First-principles data

Calculations on the reaction Si-C + HCl → Si-Cl + H-C of one molecule with one Si-C bond in hydrogenated amorphous silicon carbide (a-SiC:H, 42 at.% H, Si40C44H60 cell) (at one 1.9 Å bond picked for a low transition state, with the attacked Si bonded to 4 C, and the leaving C to 4 Si at angles of 84°, 104° and 136° to the bond) with r2SCAN+rVV10 (remark: the glass is a bond-switching model; the highest of 2 saddles; rough, as the saddle's unstable mode wasn't resolved) yield a zero-point correction to the transition-state energy (relative to the free gas and the empty glass) of 0.09 eV.